Compound & Theory & Remark & Result \\
\hline
O on S's site in free-standing monolayer 2H-MoS2 & r2SCAN+rVV10 & a lower bound, as the guest's own compounds aren't counted; not checked against measurements & formation energy of the neutral defect under Mo-rich conditions, with μ_O referenced to O$_{2}$ gas -2.73 eV; formation energy of the neutral defect under S-rich conditions, with μ_O referenced to O$_{2}$ gas -1.34 eV \\
V_W–H_ad complex (V = vanadium) in free-standing ML 2H-WSe$_{2}$ & r2SCAN+rVV10 & the same atoms are lower as another defect; a lower bound, as the guest's own compounds aren't counted; not checked against measurements & E$_{f}$(X⁰) under W-rich conditions (μ_V from bulk bcc V, μ_H from gas-phase H$_{2}$) 0.29 eV; E$_{f}$(X⁰) under Se-rich conditions (μ_V from bulk bcc V, μ_H from gas-phase H$_{2}$) -1.33 eV \\
Cl_S in freestanding 1L WS$_{2}$ (2H phase, biaxial strain ε = −2%) & r2SCAN+rVV10 & a lower bound, as the guest's own compounds aren't counted; not checked against measurements & formation energy of the neutral defect under W-rich conditions, with μ_Cl referenced to Cl$_{2}$ gas 0.25 eV; formation energy of the neutral defect under S-rich conditions, with μ_Cl referenced to Cl$_{2}$ gas 1.51 eV \\
Fe on Mo's site in free-standing monolayer 2H-MoSe2 & HSE06 hybrid DFT & a hybrid suits the metal reservoir poorly; not checked against measurements & E$_{f}$(q=0), references bcc Fe and bcc Mo 3.28 eV \\